Q: What does DFT (PBEsol) give for monoclinic Hf0.5Zr0.5O2, space group P21/c, with Y on 12.5% and Nb on 12.5% of cation sites (σ = 0, single SQS configuration, Hf12Zr12Y4Nb4O64) (remark: not checked against measurements)?
A: The computed band-gap energy (counting any defect levels) is 2.87 eV.

Task: estimate the HSE06 on r2SCAN+rVV10 geometries result for perovskite-type CaZrO3 (P21/m phase, (001) film, biaxial strain of -2%) (remark: not checked against measurements).
Answer: computed band-gap energy 5.68 eV

Q: What does r2SCAN+rVV10 give for RP Sr3Ti2O7 ((001) film at +2% biaxial strain, space group Fmm2) (remark: not checked against measurements; functionals give different space groups)?
A: The computed band-gap energy is 2.42 eV.

Q: What does HSE06 on r2SCAN+rVV10 geometries give for a 4-layer stack of InSe in AbbA BccB AbbA BaaB stacking (bottom-up stacking notation, uppercase anions) (remark: not checked against measurements)?
A: The computed band-gap energy is 1.51 eV.

Task: estimate the HSE06 on r2SCAN+rVV10 geometries result for P21/c monoclinic ZrO2 with 3.12% Y and 3.12% Sc cation-site substitution and 1.56% compensating O-site vacancies (σ = 0, single SQS configuration, Zr30YScO63) (remark: not checked against measurements).
Answer: computed band-gap energy (counting any defect levels) 5.10 eV

Q: What does HSE06 hybrid DFT give for wurtzite AlN with Sr on 8.33% of the cation sites and Hf on 8.33% of the cation sites (stress-free, one quasi-random Al40Sr4Hf4N48 cell) (remark: this method missed its lab check)?
A: The computed band-gap energy (counting any defect levels) is 3.58 eV.

Task: estimate the HSE06 on r2SCAN+rVV10 geometries result for monoclinic Hf0.5Zr0.5O2, space group P21/c, with Sc on 12.5% and Nb on 12.5% of cation sites (σ = 0, single SQS configuration, Hf12Zr12Sc4Nb4O64) (remark: not checked against measurements).
Answer: computed band-gap energy (counting any defect levels) 4.35 eV

Q: What does DFT-LDA give for layer-doped antipolar Pbca HfO2 (6.25% Si on a cation basis, filling in turn neighboring cation planes whose normal is the polar phase's b axis) (no external stress, supercell composition Hf30Si2O64) (remark: not checked against measurements)?
A: The computed band-gap energy (counting any defect levels) is 4.05 eV.

Task: estimate the HSE06 on r2SCAN+rVV10 geometries result for a (111)-stacked superlattice of perovskite-structured SrTiO3 and SrSnO3 (Pc phase at zero stress, repeating sequence of 2 and 2 cation layers) (remark: not checked against measurements).
Answer: computed band-gap energy 4.35 eV

Q: What does HSE06 on r2SCAN+rVV10 geometries give for h-BN-like GaN with 25% Sc substitution on the cation sublattice, layers constrained to be planar (pinned to the wurtzite polymorph's (0001) surface mesh, biaxial in-plane strain of -1%, cation disorder from a single Ga36Sc12N48 SQS) (remark: this method missed its lab check)?
A: The computed band-gap energy (counting any defect levels) is 3.35 eV.

Task: estimate the HSE06 on r2SCAN+rVV10 geometries result for zinc blende Al0.83Sc0.17N with In on 8.33% of the cation sites (stress-free, one quasi-random Al36Sc8In4N48 cell) (remark: this method missed its lab check).
Answer: computed band-gap energy (counting any defect levels) 4.20 eV

Q: What does DFT-LDA give for h-BN-like AlN with 33.3% Gd substitution on the cation sublattice, layers constrained to be planar (pinned to the wurtzite polymorph's (0001) surface mesh, biaxial in-plane strain of -1%, cation disorder from a single Al32Gd16N48 SQS) (remark: the same calculation in HSE06 missed its lab check; 4f levels left out)?
A: The computed band-gap energy (counting any defect levels) is 1.59 eV.

Task: estimate the DD-PBE0 on r2SCAN+rVV10 geometries result for Sn-doped rutile TiO2 (1 Sn replacing Ti in 8 formula units) (pseudomorphic (101) layer on RuO2, P-1 symmetry) (remark: not checked against measurements; for one orientation of the dopants).
Answer: computed band-gap energy 3.25 eV

Task: estimate the DD-PBE0 on r2SCAN+rVV10 geometries result for rutile TiO2 (P21/c phase, (101) film, biaxial strain of -3%) (remark: not checked against measurements).
Answer: computed band-gap energy 2.99 eV

Task: estimate the r2SCAN meta-GGA result for polar orthorhombic Hf0.5Zr0.5O2 (space group 29) with cation-site Mg at 3.12% and compensating O vacancies on 1.56% of the O sublattice ((111) film, εxx = εyy = -3%, single SQS cell (Zr16Hf15MgO63)) (remark: not checked against measurements).
Answer: computed band-gap energy (counting any defect levels) 4.22 eV

Q: What does r2SCAN+rVV10 give for a stack of MoS2, MoS2 and WS2 (bottom to top) in AbA BcB AbA stacking (site letters run upward, cations lowercase and anions uppercase, layers constrained to equal in-plane lattice constants) (remark: not checked against measurements)?
A: The computed band-gap energy is 1.13 eV.